First-principles data

formula; symmetry; system; functional; remark; longitudinal stress in uniaxial tension (+) or compression (−) [GPa]
NiCuAl2; P4/mmm; +2% uniaxial strain along [001]; DFT-PBE; doubtful; 1.253
AuCuCd2Pb2; F222; ε_[001] = -1.5%, uniaxial; DFT-PBE; doubtful; -0.672